Formula, Space group, Case, Theory, Result
Bi3W, P3m1, -, r2SCAN+rVV10, calculated bandgap 0.00 eV
Mn8Ti3Zr, P3m1, "double counting: fixed, bands: pbesol, kelvin: 600", "PBEsol+DMFT at 600 K with a fixed double counting, paramagnetic", charge gap of the paramagnetic DMFT solution 0.0 eV; m*/m_band (DMFT) 2.27; Sommerfeld constant per formula unit calculated within DMFT 118.4 mJ/(mol K²); largest screened local moment along one axis from paramagnetic DMFT 1.46 Bohr magnetons; largest unscreened (instantaneous) local moment along one axis within DMFT 2.54 Bohr magnetons